Computed values

We ran HSE06 on r²SCAN geometries on an O atom (neighbours Zn at 2.02 Å (which has 4 O), In at 2.05 Å (4 O), In at 2.07 Å (4 O); 2.67 Å from the defect) at an O vacancy (charge +1; the missing O was bonded to 2 In and 2 Zn; nearest metals Zn at 2.1 Å, In at 2.1 Å, Zn at 2.2 Å, In at 2.3 Å and Ga at 3.7 Å) in amorphous InGaZnO_x (In/Ga/Zn molar ratio 5/1/6) (remark: a learned potential made the glass; the structure isn't a minimum in HSE06; it may ionize in a larger cell; this form is never the stable one in HSE06) and found that its net s spin on the atom (in its PAW sphere) is 0.012 electrons and its net p spin on the atom (in its PAW sphere) is 0.101 electrons. We ran r2SCAN on an H atom (neighbours Zn at 1.58 Å (which has 2 O), Zn at 1.88 Å (4 O); nearest O at 2.47 and 2.62 Å) at an O vacancy with one H 2.3 Å away (charge 0; as H on metal; the missing O was bonded to 1 Ga and 2 Zn; the metals nearest to the vacant site are Ga at 1.6 Å, Zn at 2.0 Å, Zn at 2.7 Å, Ga at 3.0 Å and Ga at 3.7 Å) in amorphous InGaZnO4 of low density (5.53 g/cm³) (remark: a learned potential made the glass; the structure isn't a minimum in HSE06; it may ionize in a larger cell; this form is never the stable one in HSE06) and found that its net s spin on the atom (in its PAW sphere) is 0.056 electrons. We ran r2SCAN on a Zn atom (neighbours O at 1.86 and 1.94 Å; H at 1.65 Å; nearest metal Ga at 2.68 Å; 1.58 Å from the defect) at an O vacancy holding one H (charge 0; as H on metal; the missing O was bonded to 1 Ga and 3 Zn; nearest metals Zn at 1.6 Å, Ga at 1.9 Å, Zn at 2.3 Å, Zn at 2.3 Å and Ga at 3.2 Å) in a-GaZnO (Ga:Zn = 1:5) (remark: a learned potential made the glass; it may ionize in a larger cell; this form is never the stable one in HSE06) and found that its net s spin on the atom (in its PAW sphere) is -0.008 electrons, its net p spin on the atom (in its PAW sphere) is 0.006 electrons and its net d spin on the atom (in its PAW sphere) is 0.036 electrons. We ran r2SCAN on a Ga atom (neighbours O at 1.86, 1.87 and 1.89 Å; nearest metal Zn at 2.90 Å; 1.8 Å from the defect) with the most spin in its sphere at an O vacancy holding one H (charge 0; as H on metal; the missing O was bonded to 1 Ga and 2 Zn; nearest metals Zn at 1.7 Å, Ga at 1.8 Å, Zn at 2.1 Å, Zn at 3.1 Å and Zn at 3.2 Å) in amorphous InGaZnO_x (In/Ga/Zn molar ratio 1/1/4) (remark: a learned potential made the glass; it may ionize in a larger cell; this form is never the stable one in HSE06) and found that its net s spin on the atom (in its PAW sphere) is 0.138 electrons, its net p spin on the atom (in its PAW sphere) is 0.114 electrons and its net d spin on the atom (in its PAW sphere) is 0.002 electrons. We ran r2SCAN on a Zn atom (neighbours O at 1.99, 2.02 and 2.04 Å; H at 1.71 Å; nearest metal Zn at 2.90 Å; 1.71 Å from the defect) at an O vacancy with one H 3.0 Å away (charge 0; as H on metal; the missing O was bonded to 2 Ga and 2 Zn; the metals nearest to the vacant site are Ga at 1.9 Å, Zn at 2.1 Å, Ga at 2.1 Å, Zn at 3.2 Å and Ga at 3.2 Å) in a-GaZnO (Ga:Zn = 2:1) (remark: a learned potential made the glass; this form is never the stable one in HSE06) and found that its net s spin on the atom (in its PAW sphere) is 0.010 electrons, its net p spin on the atom (in its PAW sphere) is 0.012 electrons and its net d spin on the atom (in its PAW sphere) is 0.005 electrons. We ran HSE06 on r²SCAN geometries on an O atom (neighbours Zn at 1.93 Å (which has 3 O), In at 2.07 Å (4 O), In at 2.14 Å (6 O); 2.59 Å from the defect) at an O vacancy with one H 2.0 Å away (charge 0; as H on metal; the missing O was bonded to 1 In, 1 Ga and 1 Zn; the metals nearest to the vacant site are Ga at 1.7 Å, In at 2.3 Å, Zn at 2.6 Å, Zn at 2.9 Å and Ga at 3.4 Å) in amorphous In-Ga-Zn oxide (In:Ga:Zn = 2:1:1) (remark: a learned potential made the glass; this form is never the stable one in HSE06) and found that its net s spin on the atom (in its PAW sphere) is 0.003 electrons and its net p spin on the atom (in its PAW sphere) is 0.056 electrons. When an O atom (neighbours Zn at 1.86 Å (which has 3 O), In at 2.07 Å (5 O), In at 2.13 Å (5 O); 2.74 Å from the defect) at interstitial H (charge 0; as H on metal; nearest metals Zn at 1.8 Å, In at 2.2 Å, In at 2.8 Å, In at 3.0 Å and Zn at 3.1 Å) in a-InZnO (In:Zn = 5:1) is calculated with HSE06 on r²SCAN geometries (remark: a learned potential made the glass; the structure isn't a minimum in HSE06; this form is never the stable one in HSE06), the net s spin on the atom (in its PAW sphere) is 0.001 electrons and the net p spin on the atom (in its PAW sphere) is 0.042 electrons.